TiHfCN (space group R3m), neutral Ti vacancy, 28-atom cell, from the pure elements; r²SCAN; formation energy: 5.41 eV
Hf3ZrO8 (space group Amm2), hafnium-site yttrium (Y_Hf) (site 1 of 2), 1 out of 6; r²SCAN; net spin moment of the cell: 1 μB; largest spin moment on one atom: 0.435 μB
2H-MoSe2, neutral hydrogen at an interstitial site (H_i), simulation box of 24 atoms; DFT-LDA (remark: doubtful); net spin moment of the cell: 0.000 μB; largest spin moment on one atom: 0.000 μB
LuF3 (space group P-3c1), (0001)-oriented surface, d_slab = 10.3 Å; optB88-vdW; theoretical smallest direct gap: 7.092 eV
Ti2CN (space group R-3m); GGA-PBE; density of states within about 0.2 eV of the Fermi level: 0.337 states/eV per atom; mean Fermi velocity: 5.905 10⁵ m/s
VCr2O6 (space group P4_2/mnm), (0 0 1)-oriented surface, d_slab = 12.8 Å; GGA-PBEsol; surface energy: 1.57 J/m²
ScGaGeSiO7 (space group P1); r²SCAN; density: 4.389 g/cm³; mean distance to the nearest neighbour: 1.741 Å; lattice constant a: 4.803 Å; lattice constant b: 5.181 Å; lattice constant c: 5.306 Å; mean distance from Sc to its 6 nearest neighbours: 2.130 Å
PtCuAl3 (space group P3m1); GGA-PBEsol; volume: 15.3 Å³ per atom
B2 MnZn (space group Pm-3m), Au substituting for Zn, 1 in 16; GGA-PBE; substitution energy: -0.16 eV
ScAl3O6 (space group P-3m1), (10-10)-oriented surface, d_slab = 8.2 Å; GGA-PBE; ionization potential: 6.25 eV
YNi2Si2 (space group I4/mmm), (100) surface, 4.0 Å film; GGA-PBE; density of states within about 0.2 eV of the Fermi level: 0.783 states/eV per atom
Sn3Ge2SiN8 (space group Pm), neutral antisite tin on the germanium sublattice (Sn_Ge) (site 1 of 2), simulation box of 28 atoms; r²SCAN; theoretical widest gap near the Fermi level: 1.543 eV; theoretical gap between filled and empty levels: 1.543 eV